amorphous SiO2 surface with 4.1 OH groups per nm², band of the rock of CH3 bonded to N (mixed with the rock of CH3 bonded to C; rock of CH2 bonded to C and N; the higher in wavenumber of 2 such; one mode per cell) at the reacting site after the step (O)2Hf(NEtMe)2* + H2O → (O)2Hf(NEtMe)(OH)* + HNEtMe (earlier: Hf(NEtMe)4 binds at O-H and loses NEtMe as HNEtMe, then the grafted group loses NEtMe as HNEtMe to another O-H), computational cell 1.5 nm² in area by PBEsol (remark: not checked against measurements; one small patch, and a learned potential made the glass; the product may have lower forms) -> integrated IR absorption intensity per cell, polarised along the surface normal 0.1 km/mol